Calculated properties

BO<sub>12</sub>S<sub>3</sub>Y [C2/c], F<sub>O</sub>, site 8f at 0.02 0.11 0.12 by HSE06 hybrid DFT -> trap level E<sub>t</sub> − E<sub>v</sub> (1+/1−) 3.43 eV, trap depth E<sub>c</sub> − E<sub>t</sub> (1+/1−) 4.14 eV
Th-Mg compound Th<sub>6</sub>Mg<sub>23</sub> [Fm-3m], (111) face, top layer 3 Th, then 3 Mg by r2SCAN meta-GGA -> workfunction 3.61 eV